Within Boltzmann equation in r²SCAN+U, copper iron oxide (Cu₂FeO₄) in Imma, No. 74 (remark: without scattering by spins) is found to have a κ_L,max/κ_L,min at 300 K from the r²SCAN+U phonon BTE of 1.18, a κ_lat along the lowest-conductivity axis (T = 300 K, BTE, r²SCAN+U) of 5.27 W m⁻¹ K⁻¹ and an average κ_lat (r2SCAN+U, 300 K) of 5.63 W m⁻¹ K⁻¹.
Within Boltzmann equation in r²SCAN+U, Cu₂NiTeO₆ in I2₁2₁2₁, No. 24 (remark: without scattering by spins) is found to have a κ_L,max/κ_L,min at 300 K from the r²SCAN+U phonon BTE of 1.05, a κ_lat along the lowest-conductivity axis (T = 300 K, BTE, r²SCAN+U) of 1.32 W m⁻¹ K⁻¹ and an average κ_lat (r2SCAN+U, 300 K) of 1.34 W m⁻¹ K⁻¹.